According to r²SCAN, a Zn atom (neighbours O at 1.93, 1.95 and 2.10 Å; H at 1.60 Å; nearest metal Ga at 2.78 Å; 1.6 Å from the defect) at interstitial H (charge -1; as H on metal; nearest metals Zn at 1.6 Å, Ga at 2.0 Å, Zn at 2.2 Å, Zn at 2.8 Å and Ga at 2.9 Å) in amorphous InGaZnO4 (cooled at 3 K/ps) (remark: such values missed their lab check; a learned potential made the glass; usually not the lowest form at this charge) has a QCC C_Q for Zn-67 of 34.4 MHz and an asymmetry η_Q of the quadrupole coupling tensor of 0.38.
At the HISS level, Cr substituting for Si (CrSi) in quartz (O2Si) (P3_221) (total spin moment of 1 μB in the +1 charge state and 2 μB in the 0 charge state) (remark: such values missed their lab check) shows a relaxation energy in charge state +1, from the equilibrium geometry of charge state 0 of 1.20 eV, a Huang–Rhys factor on the q = +1 potential energy surface, starting from the q = 0 structure of 18, an effective vibrational energy ħΩ of the charge +1 state along the +1/0 configuration coordinate of 57 meV, a relaxation energy in charge state 0, from the equilibrium geometry of charge state +1 of 1.27 eV, a Huang–Rhys factor on the q = 0 potential energy surface, starting from the q = +1 structure of 19 and an effective vibrational energy ħΩ of the charge 0 state along the +1/0 configuration coordinate of 58 meV.